r²SCAN gives ordered In₀.₂Al₀.₈P₀.₈As₀.₂ (R3m) (ε_[11̄00] = +2%, uniaxial) an atomic volume of 22.2 Å³/atom.